At the PET-MAD-S 1.6 (machine-learned potential) level, the neutral F(i) defect in Ga4CaBaP4 [P-3m1, No. 164] (supercell size: 30 atoms, reference: pure elements) shows a formation energy of -3.75 eV. According to DFT (PBE), a (010)-oriented surface of Si3GeSn2 [Cm, No. 8] (4.1 Å thick hydrogen-passivated film) has a theoretical band gap of 1.81 eV. At the DFT (PBEsol) level, the neutral V(Mg) defect in magnesium silicon arsenide [R-3m, No. 166] (supercell size: 52 atoms) shows a density of states within about 0.4 eV of the Fermi level of 0.414 states/eV per atom. At the PET-MAD-S 1.6 (machine-learned potential) level, Sb2STe2 [C2/m, No. 12] (remark: doubtful: it includes the strain energy of another functional's geometry) shows a formation energy of -0.13 eV per atom. According to DFT (PBEsol), a (010)-oriented surface of Al6NbTa [C2/m, No. 12] (9.6 Å thick film) has a surface energy of 2.17 J/m². According to PBE+rVV10L, the (110) surface of FeAl [Pm-3m] (8.1 Å film) (remark: doubtful: it includes the strain energy of another functional's geometry) has a surface energy of 2.21 J/m². According to PBE+D3(BJ), an atomically thin sheet of indium monotelluride [P63/mmc, No. 194] (3-layer-thick film) has a mean distance to the nearest neighbour of 2.824 Å, a height between the outermost atoms of 23.14 Å and a mean spacing of the layers of 8.768 Å. At the r2SCAN+rVV10 level, WNbS2Se2 [Pm, No. 6] shows a density of states within about 0.2 eV of the Fermi level of 0.370 states/eV per atom. According to DFT-LDA, the neutral V(N) defect (site 3 of 3) in Ti2CN [Amm2, No. 38] (supercell size: 24 atoms) has a density of states within about 0.4 eV of the Fermi level of 0.309 states/eV per atom. At the RPBE+D3 level, the (10-10) surface of wurtzite MgSe [P63mc] (14.6 Å film) shows an ionization energy of 6.25 eV. According to DFT (PBE), the (0001) surface of Os [P63/mmc] (13.0 Å film) has a mean distance to the nearest neighbour of 2.644 Å, a distance between the film's outermost nuclei of 10.71 Å and a shortest distance between two atoms of 2.623 Å. At the DFT (PBEsol) level, a (110)-oriented surface of indium(III) phosphide (16.6 Å thick film) shows an electron affinity of 4.21 eV. When it is measured, the electron affinity is 4.38 eV (single crystal, (110) face, photoelectric threshold minus gap).